Calculated properties

## BaBiO3 (barium bismuthate) (Pm-3m, no. 221), (2 2 1) slab
r²SCAN+rVV10 results
surface energy γ: 0.73 J/m²

## Ba3SnTe (Pnma)
DFT-r2SCAN results
volume per atom: 49.2 Å³ per atom

## BaLaIr2Si6 (P4mm, no. 99)
SCAN results
crystal density: 7.47 g cm⁻³
electronic density of states at the Fermi level N(E_F): 0.25 per eV per atom

## Sr5Ti2N6 (C2/c, no. 15)
DFT-HSE06 results
calculated bandgap: 2.58 eV

## TiH2 (R-3m)
vdW-DF3-opt2 results
energy above the convex hull of competing phases: -62 meV per atom
electronic density of states at the Fermi level N(E_F): 0.49 per eV per atom

## AgFeS2 (silver iron sulfide) (I-42d, no. 122)
DFT-HSE06 results
calculated E_g (direct): 2.12 eV

## Ag2Ni2(TeO3)3 (R3)
r²SCAN+U results
ΔE_f: -0.93 eV atom⁻¹

## MgV2O4 (I41/amd, no. 141)
DFT-r2SCAN results
ΔE_f: -2.77 eV atom⁻¹